* orthorhombic Mn₃GeC (No. 63): r2SCAN shear modulus μ 83 GPa, Young's modulus 205 GPa
* cubic spinel CuIn₅S₈: r2SCAN+rVV10 formation energy per atom -0.7 eV atom⁻¹
* Ti3Ni2B6 (Cmmm): r2SCAN calculated E_g 0.0 eV
* tetragonal LiBO₂ (No. 122): r2SCAN shear modulus μ 121 GPa, Young's modulus 293 GPa
* triclinic AuSn₂SiAs₃ (No. 2): r2SCAN+rVV10 cell volume per atom 24 A^3/atom
* monoclinic AgCuO₂ (No. 12), double counting: following, bands: r2scan, kelvin: 600: r2SCAN+DMFT at 600 K, paramagnetic DMFT electronic specific heat coefficient per formula unit 6.6 mJ/(mol K²)
* orthorhombic Mn₅Be₃Si₇ (No. 42): r2SCAN (remark: the magnetic order is undecided) total magnetic moment per atom 0.1 μB per atom
* tetragonal RuWO₄ (No. 113): r2SCAN+U shear modulus μ 104 GPa, Young's modulus 278 GPa
* Hf3MoN6 (Cmc21): r2SCAN formation energy per atom -1.4 eV atom⁻¹
* orthorhombic SrCrCoPdP₃ (No. 63): r2SCAN site magnetic moment (max.) 1.74 Bohr magnetons, saturation magnetisation μ_0M_s 0.00 T, unsigned degree of spin polarisation at E_F 0.00 %
* Al2B5 (P6/m): r2SCAN cell volume per atom 9 A^3/atom
* trigonal NiPd₉Sn₂ (No. 164): r2SCAN crystallographic density D_x 11.23 g/cc, energy relative to competing phases 41 meV atom⁻¹, crystal binding energy relative to isolated atoms 4.31 eV atom⁻¹, D(E_F) 0.59 per eV per atom
* orthorhombic Y₂Mn₃P₄ (No. 64): r2SCAN+rVV10 cell volume per atom 17 A^3/atom
* monoclinic Cu₂Ge₃O₈ (No. 12): G0W0@HSE06 minimum spin-conserving direct band gap (HSE06+G0W0) 4.82 eV, exchange splitting of the conduction band minimum from G0W0 on top of HSE06 0.00 eV, QP energy gap E_g from HSE06-based G0W0 4.80 eV, exchange splitting of the valence band maximum from G0W0 on top of HSE06 0.00 eV
* Ni2BeSi (P21): r2SCAN total magnetic moment per atom 0.0 μB per atom
* tetragonal PtMoS₄ (No. 132): r2SCAN+rVV10 total magnetic moment per atom 0.0 μB per atom